| Compound | Symmetry | Functional | Result |
|---|---|---|---|
| garnet-type Mn3Cr2Ge3O12 | - | r²SCAN+U | energy gain of the lowest magnetic state found (collinear or noncollinear) over the trial's own order 0.0 meV per magnetic atom; non-collinear energy gain ΔE at fixed cell and atomic positions 0.0 meV per magnetic atom; energy gain of noncollinear order over the lowest collinear state 0.0 meV per magnetic atom; noncoplanar stabilization energy relative to the most stable coplanar or collinear spin configuration 0.0 meV per magnetic atom; stabilization energy of the lowest collinear or noncollinear state relative to the ferromagnet 0.0 meV per magnetic atom; magnetization allowing for noncollinear spins 1.12 T |
| Fe4Mo3O15 | P3 | r²SCAN+U | energy gain of the lowest magnetic state found (collinear or noncollinear) over the trial's own order 8.8 meV per magnetic atom; non-collinear energy gain ΔE at fixed cell and atomic positions 11.3 meV per magnetic atom; energy gain of noncollinear order over the lowest collinear state 7.9 meV per magnetic atom; noncoplanar stabilization energy relative to the most stable coplanar or collinear spin configuration 0.0 meV per magnetic atom; stabilization energy of the lowest collinear or noncollinear state relative to the ferromagnet 149 meV per magnetic atom |
| cubic Fe3AlN4 | P-43m | r2SCAN meta-GGA | energy gain of the lowest magnetic state found (collinear or noncollinear) over the trial's own order 56.1 meV per magnetic atom; non-collinear energy gain ΔE at fixed cell and atomic positions 75.7 meV per magnetic atom; angle between the nearest non-collinear spins 119 degrees; energy gain of noncollinear order over the lowest collinear state 56.1 meV per magnetic atom; noncoplanar stabilization energy relative to the most stable coplanar or collinear spin configuration 0.0 meV per magnetic atom; stabilization energy of the lowest collinear or noncollinear state relative to the ferromagnet 682 meV per magnetic atom |
| rhombohedral Cu2FeSc3O7 | R3m | r²SCAN+U | energy gain of the lowest magnetic state found (collinear or noncollinear) over the trial's own order 18.5 meV per magnetic atom; non-collinear energy gain ΔE at fixed cell and atomic positions 21.8 meV per magnetic atom; angle between the nearest non-collinear spins 120 degrees; energy gain of noncollinear order over the lowest collinear state 16.8 meV per magnetic atom; noncoplanar stabilization energy relative to the most stable coplanar or collinear spin configuration 0.0 meV per magnetic atom; stabilization energy of the lowest collinear or noncollinear state relative to the ferromagnet 260 meV per magnetic atom |